Computed values

With DFT (r2SCAN), we obtain for the Se–Ni complex (Se_Si–Ni_i) in Si-I (lowest-energy configuration for each charge state) a charge-state +2 relaxation volume, Fermi level pinned to the valence band edge of 11.0 Å^3, an Ω_rel for q = +2 with EF at the conduction-band minimum of 5.4 Å^3, a minimum dE_f/dε over defect orientations for biaxial tensile strain in the (001) plane, q = +2, EF at the VBM of -95 meV/%, a max. slope of formation energy vs. (001) biaxial tensile strain across orientational variants of the defect, q = +2, EF = VBM of -63 meV/%, a strain derivative of the defect formation energy for uniaxial stress along [110] (tensile strain positive), charge state +2, EF at the VBM, minimum over defect orientations of -57 meV/% and an upper limit over orientations of the formation energy vs. tensile strain slope, uniaxial stress along [110], charge +2, Fermi energy at the valence band edge of -20 meV/%. With DFT (r2SCAN), we obtain for the In–Ti complex (InHf–TiHf) in monoclinic HfO2 in P2_1/c, #14 (lowest-energy configuration for each charge state) (remark: the pair may not be bound; not checked against measurements) a charge-state -2 relaxation volume, Fermi level pinned to the valence band edge of 4.1 Å^3 and an Ω_rel for q = -2 with EF at the conduction-band minimum of 2.4 Å^3. Calculations on the Sc–H complex (Sc_Si–H_i) in 4H-SiC in P6_3mc, #186 (lowest-energy configuration for each charge state) with DFT (r2SCAN) (remark: not checked against measurements) yield a charge-state -2 relaxation volume, Fermi level pinned to the valence band edge of 12.5 Å^3, an Ω_rel for q = -2 with EF at the conduction-band minimum of 11.8 Å^3, a strain derivative of the defect formation energy, dE_f/dε, for biaxial tension in the (001) plane, q = -2, EF at the VBM of -294 meV/%, a strain derivative of the defect formation energy for uniaxial stress along [100] (tensile strain positive), charge state -2, EF at the VBM, minimum over defect orientations of -120 meV/% and an upper limit over orientations of the formation energy vs. tensile strain slope, uniaxial stress along [100], charge -2, Fermi energy at the valence band edge of -113 meV/%. With DD-r2SCAN, we obtain for Re on Mg's site in MgO in Fm-3m (in its lowest form at each charge) (remark: not checked against measurements) a charge-state +2 relaxation volume, Fermi level pinned to the valence band edge of 6.0 Å^3 and an Ω_rel for q = +2 with EF at the conduction-band minimum of 26.7 Å^3. With DFT (r2SCAN), we obtain for the Ge–vacancy complex (GeAl–VAl) in corundum (Al2O3) (lowest-energy configuration for each charge state) (remark: not checked against measurements) a charge-state -1 relaxation volume, Fermi level pinned to the valence band edge of 3.7 Å^3 and an Ω_rel for q = -1 with EF at the conduction-band minimum of -4.3 Å^3. With DFT (r2SCAN), we obtain for the S–Sn complex (SO–SnSi) in alpha-quartz SiO2 (lowest-energy configuration for each charge state) (remark: not checked against measurements) an Ω_rel at q = 0 of 37.9 Å^3, a rate of change of formation energy with (001) in-plane biaxial tensile strain at charge 0 of -158 meV/%, a dE_f/dε for uniaxial stress ∥ [100] (ε > 0 in tension, q = 0, min. over orientations) of -110 meV/% and a dE_f/dε for uniaxial stress ∥ [100] (ε > 0 in tension, q = 0, max. over orientations) of -10 meV/%. Calculations on the Sb–vacancy complex (SbSn–VSn) in rutile SnO2 in P4_2/mnm, #136 (lowest-energy configuration for each charge state) with DD-r2SCAN (remark: not checked against measurements) yield a charge-state -3 relaxation volume, Fermi level pinned to the valence band edge of 5.6 Å^3, an Ω_rel for q = -3 with EF at the conduction-band minimum of -20.2 Å^3, a strain derivative of the defect formation energy, dE_f/dε, for biaxial tension in the (001) plane, q = -3, EF at the VBM of -137 meV/% and a first derivative of the defect formation energy with respect to tensile strain, [100] uniaxial stress, q = -3, Fermi level pinned at the top of the valence band of -27 meV/%. Calculations on Al on C's site next to S on C's site in C in Fd-3m (in its lowest form at each charge) with hybrid DFT (HSE06) yield a charge-state +1 relaxation volume, Fermi level pinned to the valence band edge of 16.5 Å^3, an Ω_rel for q = +1 with EF at the conduction-band minimum of 17.3 Å^3, a strain derivative of the defect formation energy, dE_f/dε, for biaxial tension in the (001) plane, q = +1, EF at the VBM of -852 meV/%, a strain derivative of the defect formation energy for uniaxial stress along [110] (tensile strain positive), charge state +1, EF at the VBM, minimum over defect orientations of -493 meV/% and an upper limit over orientations of the formation energy vs. tensile strain slope, uniaxial stress along [110], charge +1, Fermi energy at the valence band edge of -350 meV/%. With DFT (r2SCAN), we obtain for the P–Sb complex (PGe–SbGe) in Ge-I (lowest-energy configuration for each charge state) an Ω_rel at q = 0 of 9.7 Å^3, a rate of change of formation energy with (001) in-plane biaxial tensile strain at charge 0 of -57 meV/%, a dE_f/dε for uniaxial stress ∥ [110] (ε > 0 in tension, q = 0, min. over orientations) of -57 meV/% and a dE_f/dε for uniaxial stress ∥ [110] (ε > 0 in tension, q = 0, max. over orientations) of 1 meV/%. Calculations on the Hf–vacancy complex (HfAl–VO) in rhombohedral LaAlO3 (lowest-energy configuration for each charge state) with DFT (r2SCAN) (remark: rough, as the host's stress is far from linear; not checked against measurements) yield a charge-state -1 relaxation volume, Fermi level pinned to the valence band edge of 13.1 Å^3 and an Ω_rel for q = -1 with EF at the conduction-band minimum of 14.0 Å^3. Calculations on the Li–S complex (LiAl–SN) in wurtzite AlN (lowest-energy configuration for each charge state) with DD-r2SCAN (remark: not checked against measurements) yield an Ω_rel at q = 0 of 13.0 Å^3, a rate of change of formation energy with (001) in-plane biaxial tensile strain at charge 0 of -313 meV/%, a dE_f/dε for uniaxial stress ∥ [100] (ε > 0 in tension, q = 0, min. over orientations) of -119 meV/% and a dE_f/dε for uniaxial stress ∥ [100] (ε > 0 in tension, q = 0, max. over orientations) of -108 meV/%. Calculations on the C–Si complex (CO–SiZr) in monoclinic ZrO2 in P2_1/c, #14 (lowest-energy configuration for each charge state) with DFT (r2SCAN) (remark: not checked against measurements) yield a charge-state +3 relaxation volume, Fermi level pinned to the valence band edge of -0.4 Å^3 and an Ω_rel for q = +3 with EF at the conduction-band minimum of -0.1 Å^3.